Simulation summary

Within SG4, RuV5 (space group Cmmm) (+1.5% (100) biaxial strain) is found to have a density of states within about 0.2 eV of the Fermi energy of 1.000 states/eV per atom, a strain energy of 4.881 meV atom⁻¹ and an avg. in-plane stress (+ = tension) of 3.966 GPa.